| Compound | Space group | System | Method | Remark | Substitution energy E$_{sub}$ [eV] |
|---|---|---|---|---|---|
| La3BiO6 | R-3 | Lu substituting for La, 1 in 12 | optB88-vdW | doubtful: it includes the strain energy of another functional's geometry | -0.1 |
| SrZnO$_{2}$ | R$\bar{3}$m | N atom occupying an O lattice site, substituted fraction x = 1/14 | r²SCAN | - | 5.3 |
| Fr$_{2}$Pd$_{3}$Te$_{4}$ | Fmmm | Cs atom occupying a Fr lattice site, substituted fraction x = 1/8 | HSE06 | doubtful: it includes the strain energy of another functional's geometry | -0.1 |
| SrGeO$_{3}$ | Pm$\bar{3}$m | Zr atom occupying a Sr lattice site, substituted fraction x = 1/8 | HSE06 | - | 2.2 |